Simulation summary

[DD-r2SCAN] wurtzite GaN, complex of magnesium substituting for gallium and zinc substituting for gallium, total spin moment of 2 μB in the 0 charge state and 1 μB in the -1 charge state (remark: such values missed their lab check): effective phonon energy (charge 0, along the 0/-1 configuration coordinate) = 21 meV, relaxation energy (charge -1, from the geometry of charge 0) = 0.23 eV, Huang Rhys factor (charge -1, from the geometry of charge 0) = 3.8, effective phonon energy (charge -1, along the 0/-1 configuration coordinate) = 38 meV, emission width at 0 K (electron capture at charge 0) = 0.32 eV
[hybrid DFT (HSE06)] m-ZrO2, vanadium substituting for zirconium, total spin moment of 1 μB in the +2 charge state and 0 μB in the +1 charge state (remark: the same atoms are lower as another defect; such values missed their lab check): effective phonon energy (charge +2, along the +2/+1 configuration coordinate) = 33 meV, relaxation energy (charge +1, from the geometry of charge +2) = 1.26 eV, Huang Rhys factor (charge +1, from the geometry of charge +2) = 30, effective phonon energy (charge +1, along the +2/+1 configuration coordinate) = 38 meV, emission width at 0 K (electron capture at charge +2) = 0.58 eV